DFT results

formula; symmetry; case; expt.; method; remark; static relative permittivity
GaAlO3; R32; -; -; DFT-PBEsol; -; 12.7
Ca2PI; R-3m; uniaxial [11-20] strain of +2.4%, laterally clamped; -; DFT-PBE; -; 13.9
Cs2O; R-3m; -; -; DFT-PBE; doubtful; 12.1
ordered Ba0.5Sr0.5TiO3; R3m; -; Ba0.5Sr0.5TiO3 (alloy, cubic, Pm-3m): static permittivity = 1182 (ceramic, 298 K, at 1 kHz, grain size 0.28 um, loss tangent 1.31); r2SCAN+D3(BJ)-ATM; -; 87.2
Ca2SnO4; Pbam; -; -; DFT-PBE; -; 13.2
HfSSe; P3m1; -; HfSSe (CdI2 type, P-3m1): static permittivity = 37 (in the basal plane, 298 K, infrared reflectance); PBE+D3(BJ); -; 35.4
Na3SbS4; I-43m; -1% uniaxial strain parallel to [111]; -; DFT-PBEsol; -; 13.2
α-quartz SiO2; P3221; -3.6% uniaxial strain along [0001], other dimensions held; unstrained SiO2 (quartz, P3121): static permittivity = 4.4 (298 K, high frequency); DFT-PBE; -; 4.6